First-principles data

Compound, Space group, System, Method, Remark, QE at 670 nm [%], Product of 3 dB bandwidth and QE [GHz]
LuAl3C3, P6_3/mmc, "wavelength: 670, thickness: 2500, diameter: 30, bias: 5, gap: HSE06, bands: semilocal, permittivity: 25", "a photodiode's simulation (drift-diffusion from r2SCAN+rVV10 and HSE06, with an input set by hand)", with an input set by hand, 0.00, 0.00